Within GGA-PBE, the (11-20) surface of iron palladium (FePd) in R-3m, #166 (6.8 Å thick layer) is found to have a vacuum work function of 4.38 eV.

Within LAK, Ba substituting for K in KAlSiO4 in P31c (25% Ba) is found to have a net spin magnetization integrated over the cell of 0.920 μ_B and a max. atomic spin moment m<sub>s</sub> of 0.081 μ_B.

Within r2SCAN+rVV10, a nanosheet of nickel bromide (NiBr<sub>2</sub>) in R-3m, #166 (thickness of 3 layers) is found to have a cleavage energy of 0.24 J m-2.

Within GGA-PBE, the (100) surface of ZrO2 in P42/nmc (16.3 Å film) is found to have an E<sub>surf</sub> of 1.09 J m-2. Measurements on ZrO2 (tetragonal, P42/nmc) find a mean surface energy of 0.9 J/m² (nanostructure, surface enthalpy, nanocrystalline samples, area from XRD crystallite size, oxide melt solution calorimetry).

Ga on the In site (Ga<sub>In</sub>) in CuAu-ordered AlInAs<sub>2</sub> in P-4m2, #115 (substitution level 1/8) was studied in LDA (remark: doubtful: it includes the strain energy of another functional's geometry), where its substitution energy E<sub>sub</sub> equals -0.21 eV.

MnFeNi<sub>2</sub> in P4/mmm, #123 was studied in GGA-PBEsol, where its DOS within ~0.4 eV of E<sub>F</sub> equals 1.259 states/eV per atom, its electron spin polarization in an energy window around E<sub>F</sub> equals 10.40 % and its max. atomic spin moment m<sub>s</sub> equals 2.542 μ_B.

Within PET-OMat-S (machine-learned potential), K2MgMnF6 in C2/m is found to have a mean atomic volume of 14.5 A^3/atom.

Within SevenNet-0 (machine-learned potential), theta-tantalum nitride in P-6m2, #187 is found to have a formation energy of -1.03 eV per atom. In experiments on TaN (phase not stated), the formation enthalpy is -252 kJ/mol, or -1.31 eV/atom (298 K).

Within GGA-PBEsol, SnGeSi<sub>2</sub>O<sub>8</sub> in Immm, #71 (remark: doubtful) is found to have a calculated bandgap of 2.45 eV.

chalcopyrite zinc tin antimonide was studied in GGA-PBE, where its a-axis lattice constant equals 6.385 Å, its lattice constant c equals 12.84 Å, its crystallographic density D<sub>x</sub> equals 5.427 g/cm3, its average nearest-neighbor distance ⟨d<sub>NN</sub>⟩ equals 2.725 Å and its shortest interatomic distance equals 2.677 Å. As measured, it has a = 6.273, c = 12.546 Å (chalcopyrite, 298 K) and a density of 5.752 g/cm³ (chalcopyrite, X-ray).

Within GGA-PBE, the (001) surface of Ba2HfO4 in I4/mmm (20.3 Å film) is found to have a CBM depth below vacuum of 0.94 eV.

Within rVV10, a nanosheet of zinc tungstate (ZnWO<sub>4</sub>) in C2/c, #15 (thickness of 2 layers) is found to have an average nearest-neighbor distance ⟨d<sub>NN</sub>⟩ of 1.868 Å, a z<sub>max</sub> − z<sub>min</sub> of the atomic positions of 10.87 Å and a mean interlayer distance of 6.368 Å.

Within GGA-PBE, a neutral native S interstitial (S<sub>i</sub>) in WSn<sub>3</sub>S<sub>8</sub> in R-3m, #166 (24-atom supercell) is found to have a DOS within ~0.4 eV of E<sub>F</sub> of 0.294 states/eV per atom.

Within GGA-PBEsol, ThCoGa4 in Cmcm is found to have a mean atomic volume of 17.3 A^3/atom.

ZnAl<sub>2</sub>SnO<sub>6</sub> in P-3m1, #164 was studied in HSEsol, where its calculated largest eigenvalue gap in the neighborhood of the Fermi level equals 0.289 eV and its calculated electronic gap between occupied and empty levels equals 0.289 eV.

Within GGA-PBE, a neutral H interstitial in BaSr3F8 in Pm-3m (24-atom cell) is found to have a calculated largest eigenvalue gap in the neighborhood of the Fermi level of 3.518 eV and a calculated electronic gap between occupied and empty levels of 3.518 eV.

Within TPSS, a sheet of Al3BN4 is found to have a CBM depth below vacuum of 2.22 eV.

Within PBE+D3(BJ), a Ga<sub>2</sub>AlAsSb<sub>2</sub>(010) slab in Imm2, #44 (8.6 Å thick layer) is found to have an ionization potential of 4.66 eV.

Within GGA-PBEsol, TaWMoP<sub>3</sub> in Amm2, #38 is found to have a formation energy of -0.76 eV per atom.

Within PBE+D3(BJ), a nanosheet of Sn<sub>2</sub>SeS<sub>3</sub> in P-3m1, #164 (thickness of 3 layers) is found to have an average nearest-neighbor distance ⟨d<sub>NN</sub>⟩ of 2.612 Å, a z<sub>max</sub> − z<sub>min</sub> of the atomic positions of 15.10 Å and a mean interlayer distance of 5.909 Å.

Within r²SCAN, Sn<sub>3</sub>SiGe in Pm, #6 is found to have a mean atomic volume of 29.5 A^3/atom.

The (11-20) surface of Ga3PAsSb in P3m1 (8.1 Å film) was studied in GGA-PBE, where its CBM depth below vacuum equals 3.99 eV.

Within PBE+D3(BJ), a neutral P vacancy (site 1 of 5) in GaB4P5 in Cm (30-atom cell, from the pure elements) (remark: doubtful: it includes the strain energy of another functional's geometry) is found to have a ΔE<sub>f</sub> of 5.49 eV.

Cs2 Nb1 O12 Sb1 W2 in No. 12 was studied in PET-MAD-S 1.6+D3(BJ) (machine-learned potential), where its mean atomic volume equals 15.3 A^3/atom.